Task: estimate the r²SCAN+D3(BJ)-ATM result for beta-Y2Si2O7.
Answer: mean electronic relative permittivity 3.060 and long-wavelength refractive index (mean over directions) 1.749
Experimentally, Y2Si2O7 (phase not stated) has a refractive index of 1.744 (at 589 nm, greatest principal value).

Q: What does HSE06 give for B2 ScAl (space group Pm-3m, #221)?
A: The volume is 19.1 Å³ per atom.

Q: What does HSE06 give for Ba2LuPO6 (space group Fm-3m, #225)?
A: The computed band gap is 6.29 eV.

Task: estimate the HSEsol+SOC result for Ca2TaN3 (space group C2/c, #15).
Answer: computed band gap 2.19 eV

Task: estimate the r2SCAN result for MgSc2Ga (space group P4/mmm, #123) (remark: without LO-TO splitting).
Answer: highest zone-center phonon 306 cm⁻¹

Q: What does r²SCAN+D3(BJ)-ATM give for HfCuGa2 (space group P4/mmm, #123)?
A: The density of states within about 0.2 eV of the Fermi level is 0.297 states/eV per atom and the mean Fermi velocity is 7.176 10⁵ m/s.

Q: What does r²SCAN+D3(BJ) give for HfSnS2Se2 (space group P-3m1) (-1% biaxial strain in the (0001) plane)?
A: The energy relative to the unstrained cell is 2.505 meV/atom and the mean in-plane stress, positive in tension is -1.632 GPa.

Q: What does HSE06 give for CuGaSnTe4 (space group I-4) (remark: without LO-TO splitting)?
A: The highest zone-center phonon is 204 cm⁻¹.

Task: estimate the DD-r²SCANH result for SrPbO2 (space group Pmmn, #59).
Answer: computed band gap 2.78 eV

Q: What does MACE-MPA-0+D3(BJ) (machine-learned potential) give for Ca4N2ClI (space group P-6m2, #187) (remark: without LO-TO splitting)?
A: The highest zone-center phonon is 425 cm⁻¹.

Task: estimate the r²SCAN+rVV10 result for Ti4TaCo3 (space group P4/mmm, #123) (remark: doubtful: a missing or small moment may come from starting with too little spin, or none).
Answer: formation energy -0.21 eV per atom

Task: estimate the r2SCAN result for MgZn7O8 (space group P3m1, #156) (under biaxial strain of +1.5% in the (0001) plane).
Answer: lowest optical phonon at the zone centre (negative if imaginary) 89.50 cm⁻¹, mean electronic relative permittivity 4.068 and long-wavelength refractive index (mean over directions) 2.017

Task: estimate the PET-OMAD-S (machine-learned potential) result for CaLuRh2 (space group Cmmm).
Answer: highest zone-centre vibration of the computed cell 228.1 cm⁻¹

Task: estimate the PBEsol result for Ba4Au (space group Pm-3m, #221) (remark: doubtful).
Answer: phonon-limited resistivity at 300 K 45.3 μΩ cm

Task: estimate the PBEsol result for MoRuNi2 (space group C2/m, #12).
Answer: volume 12.3 Å³ per atom

Q: What does PBEsol+DMFT give for ZrRu2Ge (space group Fm-3m, #225)?
A: The largest lasting moment of a d shell in the paramagnet is 0.000 μB and the largest instantaneous moment of a d shell is 1.443 μB.